Q: What does DFT-r2SCAN give for Si in place of Co at the CoSi(001) (B20)/Ti(0001) coincidence interface (substituting on the most compressed Co site, one antisite atom per 1.15 nm², matched at 6:15 surface cells, rotated by 0°, Ti strained by 3.4% and -0.5%) (remark: not checked against measurements; an idealized interface, with no sites tried inside the Ti; the partner has distorted; r2SCAN probably overstates its magnetism; a lower, rearranged form isn't counted; may not be fully relaxed; the host has moments that may be an artifact; the interface was relaxed in a higher electronic state)?
A: The segregation energy from substitutional solution in the CoSi bulk (negative when the solute is bound) is -0.42 eV.